Simulation summary

Formula, Symmetry, Theory, Calculated HISS band gap [eV], Calculated E_g^dir − E_g (HISS) [eV], experiment
Li2EuSiO4, No. 121, HISS, 4.00, 0.06, -
chalcopyrite copper gallium selenide, -, HISS, 1.88, 0.00, band gap 1.68 eV (bulk)
MgIn2Po4, No. 82, HISS, 1.12, 0.00, -
Zr3Pt4Sb4, No. 215, HISS, 1.71, 0.12, -
LuAgTe2, P-421m, HISS, 1.66, 0.03, -
ordered Sn0.2Ge0.8Te, No. 160, HISS, 0.67, 0.18, -